DFT results

LC-ωPBE-D3(BJ)/SMD//B3LYP-D4 with no outer waters and a literature proton hydration energy run on loss of H⁺ from [Al(C6H4O2)(H2O)4]⁺ to give [Al(C6H4O2)(OH)(H2O)3] in water, ligand, in any protonation state: catecholate (remark: the same calculation in ωB97M-V/SMD missed its lab check; the method's mean absolute error on like measurements is 4.1 log units) finished: pKa value at 25 °C = 4.1
ωB97M-V/SMD//B3LYP-D4 with 12 explicit outer waters run on loss of H⁺ from [CoCl2(H2O)4]⁺ to give [CoCl2(OH)(H2O)3] in water (remark: this method missed its lab check; the method's mean absolute error on like measurements is 1.6 log units; a species often fell apart among outer waters) finished: pKa value at 25 °C = 6.6, standard free energy of reaction (ΔG°_r, 25 °C) = 37.7 kJ mol⁻¹
ωB97M-V/SMD//B3LYP-D4 with 12 explicit outer waters run on the aqueous equilibrium [Cu(C2H8N2)(H2O)]⁺ ⇌ [Cu(C2H8N2)(OH)] + H⁺, ligand, in any protonation state: ethylenediamine (remark: this method missed its lab check; the method's mean absolute error on like measurements is 1.6 log units) finished: pKa value at 25 °C = 8.4, standard free energy of reaction (ΔG°_r, 25 °C) = 47.8 kJ mol⁻¹
PBE0-D3(BJ)/SMD//B3LYP-D4 with no outer waters and a literature proton hydration energy run on the aqueous equilibrium [TaF4(OH)2]⁻ ⇌ [TaOF4(OH)]²⁻ + H⁺ (remark: the same calculation in ωB97M-V/SMD missed its lab check; the method's mean absolute error on like measurements is 4.1 log units) finished: pKa value at 25 °C = 11.3
ωB97M-V/SMD//B3LYP-D4 with 12 explicit outer waters run on acid–base equilibrium [Cr(NH3)(H2O)5]³⁺ ⇌ H⁺ + [Cr(NH3)(OH)(H2O)4]²⁺ in aqueous medium (remark: this method missed its lab check; the method's mean absolute error on like measurements is 1.6 log units) finished: pKa value at 25 °C = 2.3, standard free energy of reaction (ΔG°_r, 25 °C) = 13.2 kJ mol⁻¹
r2SCAN-D4/SMD//B3LYP-D4 with no outer waters and a literature proton hydration energy run on aqueous-phase deprotonation reaction [Rh(OH)(H2O)5]²⁺ → [Rh(OH)2(H2O)4]⁺ + H⁺ (remark: the same calculation in ωB97M-V/SMD missed its lab check; the method's mean absolute error on like measurements is 4.0 log units) finished: pKa value at 25 °C = 0.0
PBE0-D3(BJ)/SMD//B3LYP-D4 with no outer waters and a literature proton hydration energy run on formation of the [Ni(C2O4)(OH)(H2O)3]⁻ anion by H⁺ release from aqueous [Ni(C2O4)(H2O)4], ligand, in any protonation state: oxalate (remark: the same calculation in ωB97M-V/SMD missed its lab check; the method's mean absolute error on like measurements is 4.1 log units) finished: pKa value at 25 °C = 14.4
ωB97M-V/SMD//B3LYP-D4 with 12 explicit outer waters plus a DLPNO-CCSD(T) correction found without them run on loss of H⁺ from the C3H8NO2⁺ cation to give neutral C3H7NO2 in water, ligand, in any protonation state: L-alaninate (remark: the method's mean absolute error on like measurements is 1.0 log units) finished: pKa value at 25 °C = 2.1
PBE0-D3(BJ)/SMD//B3LYP-D4 with 12 explicit outer waters run on loss of H⁺ from [In(C2H6O7P2)(H2O)4]⁺ to give [In(C2H6O7P2)(OH)(H2O)3] in water, ligand, in any protonation state: 1-hydroxyethane-1,1-diphosphonate (remark: the same calculation in ωB97M-V/SMD missed its lab check; the method's mean absolute error on like measurements is 2.2 log units) finished: pKa value at 25 °C = 5.6
r2SCAN-D4/SMD//B3LYP-D4 with no outer waters and a literature proton hydration energy run on acid dissociation [AsO(OH)2]⁻ ⇌ [AsO2(OH)]²⁻ + H⁺ in aqueous solution (remark: the same calculation in ωB97M-V/SMD missed its lab check; the method's mean absolute error on like measurements is 4.0 log units) finished: pKa value at 25 °C = 22.9
PBE0-D3(BJ)/SMD//B3LYP-D4 with no outer waters and a literature proton hydration energy run on H⁺ release on reaction of aqueous [MoOF(OH)3]⁻ with H2O to form [MoOF(OH)4]²⁻ (remark: the same calculation in ωB97M-V/SMD missed its lab check; the method's mean absolute error on like measurements is 4.1 log units) finished: pKa value at 25 °C = 21.4
r2SCAN-D4/SMD//B3LYP-D4 with no outer waters and a literature proton hydration energy run on the aqueous equilibrium [Co(NO3)(H2O)5]⁺ ⇌ [Co(NO3)(OH)(H2O)4] + H⁺, ligand, in any protonation state: nitrate (remark: the same calculation in ωB97M-V/SMD missed its lab check; the method's mean absolute error on like measurements is 4.0 log units) finished: pKa value at 25 °C = 9.9
LC-ωPBE-D3(BJ)/SMD//B3LYP-D4 with no outer waters and a literature proton hydration energy run on formation of the [ZrCl(OH)4(H2O)]⁻ anion by H⁺ release from aqueous [ZrCl(OH)3(H2O)2] (remark: the same calculation in ωB97M-V/SMD missed its lab check; the method's mean absolute error on like measurements is 4.1 log units) finished: pKa value at 25 °C = 9.1
ωB97M-V/SMD//B3LYP-D4 with no outer waters and a literature proton hydration energy run on aqueous equilibrium [Sn(H2O)6]⁴⁺ ⇌ [Sn(OH)(H2O)5]³⁺ + H⁺ (remark: this method missed its lab check; the method's mean absolute error on like measurements is 4.1 log units) finished: pKa value at 25 °C = -17.9, standard free energy of reaction (ΔG°_r, 25 °C) = -102.2 kJ mol⁻¹
ωB97M-V/SMD//B3LYP-D4 with no outer waters and a literature proton hydration energy run on formation of the [SnF(OH)4(H2O)]⁻ anion by H⁺ release from aqueous [SnF(OH)3(H2O)2] (remark: this method missed its lab check; the method's mean absolute error on like measurements is 4.1 log units) finished: pKa value at 25 °C = 3.3, standard free energy of reaction (ΔG°_r, 25 °C) = 18.7 kJ mol⁻¹
ωB97M-V/SMD//B3LYP-D4 with no outer waters and a literature proton hydration energy run on the aqueous equilibrium [AuCl(H2O)3]²⁺ ⇌ [AuCl(OH)(H2O)2]⁺ + H⁺ (remark: this method missed its lab check; the method's mean absolute error on like measurements is 4.1 log units) finished: pKa value at 25 °C = -16.1, standard free energy of reaction (ΔG°_r, 25 °C) = -91.9 kJ mol⁻¹